{"formula": "MnRhAs", "sg": "Pnma", "case": "double counting: fixed, kelvin: 600", "xc": "PBEsol+DMFT at 600 K with a fixed double counting", "magnetic ions' share of the states at the poorer edge of the gap by DMFT, taken as 0 if there is no gap or a wide band sets it [%]": 0.0, "mean lasting moment of the Mn atoms by DMFT [μB]": 3.6}
{"formula": "K₄Ni₃F₁₁", "sg": "Cmmm", "xc": "r2SCAN+U", "net moment [μB/atom]": 0.00}
{"formula": "Cs₆PtI₂", "sg": "Fm3̄m", "xc": "PBE", "volume [Å³/atom]": 66.1}
{"formula": "CsLuSnS₄", "sg": "C2/m", "xc": "r2SCAN+rVV10", "density [g/cm³]": 4.40, "cohesive energy [eV/atom]": 4.43}
{"formula": "FeMoO₄ (iron(II) molybdate)", "sg": "P2/c", "xc": "r2SCAN+U", "largest atomic moment [μB]": 3.47, "magnetisation [T]": 0.00, "lead of parallel spins over the best other order [meV per magnetic atom]": -1}
{"formula": "BaSrSbF", "sg": "P2₁/c", "case": "without spin polarization", "xc": "r2SCAN+rVV10", "volume [Å³/atom]": 32.2}
{"formula": "ScZrSi₂", "sg": "P2₁/m", "xc": "r2SCAN", "energy of formation [eV/atom]": -0.92}
{"formula": "vacancy-ordered double perovskite potassium hexachloropalladate", "xc": "HSE06, on r2SCAN+rVV10's cells", "HSE06 gap's slope with pressure [meV per GPa]": -94.7}
{"formula": "Na6Ru3O10", "sg": "C2", "xc": "r2SCAN", "remark": "the magnetic order is undecided", "largest atomic moment [μB]": 1.43, "magnetisation [T]": 0.00, "lead of parallel spins over the best other order [meV per magnetic atom]": -80}
{"formula": "Mn5FeC3", "sg": "Pmn21", "xc": "r2SCAN", "energy of formation [eV/atom]": -0.04}
{"formula": "K2Ho4O7", "sg": "R32", "xc": "r2SCAN", "density [g/cm³]": 4.61}
{"formula": "AgSH (silver hydrosulfide)", "sg": "Fdd2", "xc": "HSE06", "theoretical least direct gap [eV]": 3.23}